{"compound": "rhombohedral MoPd4", "space_group": "R-3m", "system": "(10-11)-oriented surface, 9.5-Å-thick slab", "method": "HSE03", "computed E_g [eV]": 0.00}
{"compound": "rhombohedral ordered Zr0.75Ti0.25S2", "space_group": "R-3m", "system": "2D slab, layer number N = 1", "method": "HSE06+D3", "computed E_g [eV]": 1.52}
{"compound": "tetragonal Sc4Ru3Co", "space_group": "I4/mmm", "system": "(1 0 0)-oriented surface, 11.1-Å-thick slab", "method": "PBEsol", "computed E_g [eV]": 0.00}
{"compound": "hexagonal Sc3Rh2PdGa3", "space_group": "P-62m", "system": "(10-10)-oriented surface, 18.6-Å-thick slab", "method": "PBEsol", "computed E_g [eV]": 0.00}
{"compound": "tetragonal RbScO2", "space_group": "I-42d", "system": "(1 1 0)-oriented surface, 8.4-Å-thick slab", "method": "r2SCAN+D3(BJ)", "computed E_g [eV]": 3.21}
{"compound": "Sr2Pd4SnGe3", "space_group": "P-4m2", "method": "HSE06", "computed E_g [eV]": 0.00}
{"compound": "hexagonal Y3NiIn2Ga3", "space_group": "P-62m", "system": "(10-10)-oriented surface, 12.3-Å-thick slab", "method": "HISS", "computed E_g [eV]": 0.00}
{"compound": "hexagonal La3Pt2CuIn3", "space_group": "P-62m", "system": "(10-10)-oriented surface, 6.7-Å-thick slab", "method": "HISS", "computed E_g [eV]": 0.00}
{"compound": "rhombohedral Fe2CoNi2", "space_group": "R-3m", "system": "(10-11)-oriented surface, 6.4-Å-thick slab", "method": "r2SCAN+rVV10", "computed E_g [eV]": 0.00}
{"compound": "HgGeSe", "space_group": "Pmn21", "system": "(110) surface, 9.9 Å film", "method": "HSE12", "computed E_g [eV]": 0.83}
{"compound": "Sc3Zr2Co2", "space_group": "C2/m", "system": "(001) surface, 7.4 Å film", "method": "HSE06", "computed E_g [eV]": 0.00}
{"compound": "monoclinic Pb2HgO2Cl2", "space_group": "C2/m", "system": "(1 1 0)-oriented surface, 11.0-Å-thick slab", "method": "HSE06", "computed E_g [eV]": 3.70}
{"compound": "cubic Y2C (diyttrium carbide)", "space_group": "Fd-3m", "system": "(0 0 1)-oriented surface, 7.7-Å-thick slab", "method": "MS0", "computed E_g [eV]": 0.00, "measured": "bulk Y2C (R-3m): band gap 0 eV (metallic, no gap)"}
{"compound": "tetragonal LaScIn", "space_group": "P4/nmm", "method": "PBEsol+SOC", "computed E_g [eV]": 0.00}
{"compound": "orthorhombic La2CuAuIn6", "space_group": "Amm2", "method": "HSE06", "computed E_g [eV]": 0.00}
{"compound": "CrFe3Co4", "space_group": "Fmm2", "method": "r2SCAN", "remark": "doubtful", "computed E_g [eV]": 0.00}
{"compound": "BaGa", "space_group": "I4/mmm", "system": "(100) surface, 7.3 Å film", "method": "r2SCAN", "computed E_g [eV]": 0.00}
{"compound": "V", "space_group": "Im-3m", "system": "(10-11) surface, 10.2 Å film", "method": "LDA", "computed E_g [eV]": 0.00, "measured": "bulk V (Im-3m): band gap 0 eV (a metal, no gap)"}
{"compound": "Hf2AlSi2", "space_group": "Immm", "system": "(100) surface, 3.8 Å film", "method": "HSE06", "computed E_g [eV]": 0.00}
{"compound": "monoclinic ZrV2SnSe8", "space_group": "C2", "system": "2D slab, 2-layer slab", "method": "vdW-DF-cx", "remark": "doubtful: the cells may differ in a second way, such as a distortion that only some of them made, so their differences needn't come from the stated change", "computed E_g [eV]": 0.00}
{"compound": "Ti4Al3", "space_group": "P63/m", "system": "(0001) surface, 6.7 Å film", "method": "r2SCAN", "computed E_g [eV]": 0.00}
{"compound": "CuInS2", "space_group": "Pnma", "method": "SOGGA", "computed E_g [eV]": 0.32, "measured": "CuInS2 (chalcopyrite): band gap 1.5 eV (direct, rounded value)"}
{"compound": "Zn5Te2SSe2", "space_group": "P1", "method": "evGW0@PBEsol", "computed E_g [eV]": 2.51}
{"compound": "Ru4Al3Ge3", "space_group": "Cmmm", "method": "PBEsol", "computed E_g [eV]": 0.00}